DFT results

[r2SCAN with semicore states] InGaZnO₄ (amorphous, quench rate = 3 K/ps), O atom (bonded to 3 In at 2.09 to 2.12 Å), pristine, quenched model 5 (remark: such values missed their lab check; a learned potential made the glass): NQCC C_Q for ¹⁷O = 4.53 MHz
[LAK on r2SCAN geometries] amorphous In-Ga-Zn oxide (In:Ga:Zn = 2:1:1), O atom (bonded to 3 In and 1 Ga; 3.40 Å from the defect) at an O vacancy holding one H (charge +1; as H on metal; the missing O was bonded to 3 In and 1 Zn; nearest metals In at 1.9 Å, In at 2.2 Å, In at 2.3 Å, Ga at 3.5 Å and Zn at 3.5 Å) (remark: such values missed their lab check; a learned potential made the glass; includes a lasting rearrangement of the glass): NQCC C_Q for ¹⁷O = -2.42 MHz
[LAK on r2SCAN geometries] amorphous InGaZnO_x (In/Ga/Zn molar ratio 1/3/2), O atom (bonded to 2 In and 1 Ga at 1.83 to 2.20 Å), pristine, quenched model 7 (remark: such values missed their lab check; a learned potential made the glass): NQCC C_Q for ¹⁷O = 4.20 MHz
[LAK on r2SCAN geometries] amorphous InGaZnO_x (In/Ga/Zn molar ratio 2/1/2), O atom (bonded to 2 In and 1 Zn; to 2 In and 2 Zn without the defect; 1.46 Å from the defect) at interstitial H (charge -1; as a hydroxyl; nearest metals Zn at 2.3 Å, Zn at 2.4 Å, In at 2.5 Å, In at 2.7 Å and In at 3.3 Å) (remark: such values missed their lab check; a learned potential made the glass; metals trap two of the electrons, and in HSE06 such forms are almost never as stable as charge +1; includes a lasting rearrangement of the glass): NQCC C_Q for ¹⁷O = 2.97 MHz
[LAK on r2SCAN geometries] indium gallium oxide (amorphous, 3 In per 1 Ga), O atom (bonded to 2 In and 1 Ga; 3.52 Å from the defect) at an O vacancy holding two H (charge 0; as two H on metals; the missing O was bonded to 2 In and 2 Ga; nearest metals Ga at 2.1 Å, In at 2.1 Å, Ga at 2.2 Å, In at 2.5 Å and Ga at 3.3 Å) (remark: such values missed their lab check; a learned potential made the glass): NQCC C_Q for ¹⁷O = 3.99 MHz
[r²SCAN] amorphous InGaZnO_x (In/Ga/Zn molar ratio 1/4/1), O atom (bonded to 3 Ga; 2.69 Å from the defect) at an O vacancy (charge 0; the missing O was bonded to 3 Ga; nearest metals Ga at 1.4 Å, Ga at 1.6 Å, Ga at 2.1 Å, Ga at 2.8 Å and Ga at 3.4 Å) (remark: such values missed their lab check; a learned potential made the glass): NQCC C_Q for ¹⁷O = 6.58 MHz, asymmetry parameter η of the electric field gradient tensor = 0.36
[r2SCAN with semicore states] amorphous InGaZnO_x (In/Ga/Zn molar ratio 5/1/6), O atom (bonded to 2 In and 2 Zn at 1.93 to 2.44 Å), pristine, quenched model 3 (remark: such values missed their lab check; a learned potential made the glass): NQCC C_Q for ¹⁷O = 2.48 MHz
[HSE06 on r2SCAN geometries] indium gallium oxide (amorphous, 1 In per 1 Ga), O atom (bonded to 3 In and 1 Ga; 3.08 Å from the defect) at an O vacancy (charge 0; the missing O was bonded to 3 In; nearest metals In at 1.8 Å, In at 2.0 Å, In at 2.0 Å, Ga at 3.2 Å and In at 3.6 Å) (remark: such values missed their lab check; a learned potential made the glass; the sign means little, as η is near 1): NQCC C_Q for ¹⁷O = 1.61 MHz
[LAK on r2SCAN geometries] amorphous InGaZnO_x (In/Ga/Zn molar ratio 2/3/1), O atom (bonded to 3 Ga; 2.50 Å from the defect) at an O vacancy (charge +2; the missing O was bonded to 1 In and 2 Ga; nearest metals Ga at 2.2 Å, In at 2.3 Å, Ga at 2.4 Å, Ga at 3.4 Å and Zn at 3.5 Å) (remark: such values missed their lab check; a learned potential made the glass): NQCC C_Q for ¹⁷O = 5.68 MHz
[LAK on r2SCAN geometries] amorphous InGaZnO_x (In/Ga/Zn molar ratio 3/1/1), O atom (bonded to 2 In and 1 Ga; 2.97 Å from the defect) at an O vacancy holding two H (charge +2; as one H on metal and a hydroxyl; the missing O was bonded to 1 In and 3 Zn; nearest metals In at 2.0 Å, Zn at 2.1 Å, Zn at 2.3 Å, Zn at 2.8 Å and Zn at 3.1 Å) (remark: such values missed their lab check; a learned potential made the glass): NQCC C_Q for ¹⁷O = 2.96 MHz
[HSE06 on r2SCAN geometries] amorphous InGaZnO_x (In/Ga/Zn molar ratio 10/1/1), O atom (bonded to 3 In and 1 Ga at 1.84 to 2.32 Å) (the lower in coupling of 2 such), pristine, quenched model 1 (remark: such values missed their lab check; a learned potential made the glass): NQCC C_Q for ¹⁷O = -2.76 MHz
[HSE06 on r2SCAN geometries] indium gallium oxide (amorphous, 1 In per 2 Ga), O atom (bonded to 1 In and 2 Ga at 1.82 to 2.04 Å), pristine, quenched model 2 (remark: such values missed their lab check; a learned potential made the glass): NQCC C_Q for ¹⁷O = 5.66 MHz
[HSE06 on r2SCAN geometries] amorphous InGaZnO_x (In/Ga/Zn molar ratio 1/3/6), O atom (bonded to 1 In, 1 Ga and 2 Zn; to 1 In, 1 Ga and 1 Zn without the defect; 3.15 Å from the defect) at an O vacancy (charge 0; the missing O was bonded to 1 In, 1 Ga and 2 Zn; nearest metals Ga at 1.7 Å, Zn at 1.7 Å, Zn at 1.9 Å, In at 2.8 Å and Ga at 3.5 Å) (remark: such values missed their lab check; a learned potential made the glass): NQCC C_Q for ¹⁷O = 3.66 MHz
[LAK on r2SCAN geometries] amorphous In₂O₃, O atom (neighbours In at 2.08 Å (which has 5 O), In at 2.11 Å (5 O), In at 2.24 Å (6 O), In at 2.29 Å (7 O); 2.52 Å from the defect) at interstitial H (charge -1; as H on metal; nearest metals In at 1.9 Å, In at 2.0 Å, In at 2.8 Å, In at 2.8 Å and In at 3.3 Å) (remark: such values missed their lab check; a learned potential made the glass; usually not the lowest form at this charge; the sign means little, as η is near 1): NQCC C_Q for ¹⁷O = 2.19 MHz, asymmetry parameter η of the electric field gradient tensor = 0.92
[r²SCAN] amorphous In-Ga-Zn oxide (In:Ga:Zn = 3:2:1), O atom (bonded to 2 In and 2 Zn; 3.37 Å from the defect) at an O vacancy holding one H (charge +1; as H on metal; the missing O was bonded to 2 In, 1 Ga and 1 Zn; nearest metals Ga at 1.9 Å, Zn at 2.5 Å, In at 2.7 Å, In at 3.1 Å and In at 3.6 Å) (remark: such values missed their lab check; a learned potential made the glass): NQCC C_Q for ¹⁷O = 1.95 MHz, asymmetry parameter η of the electric field gradient tensor = 0.36
[r²SCAN] amorphous Ga2O3, O atom (bonded to 3 Ga; 3.01 Å from the defect) at interstitial H (charge -1; as a hydroxyl; nearest metals Ga at 2.0 Å, Ga at 2.5 Å, Ga at 2.5 Å, Ga at 3.1 Å and Ga at 3.7 Å) (remark: such values missed their lab check; a learned potential made the glass; metals trap two of the electrons, and in HSE06 such forms are almost never as stable as charge +1; the sign means little, as η is near 1): NQCC C_Q for ¹⁷O = 4.87 MHz, asymmetry parameter η of the electric field gradient tensor = 0.97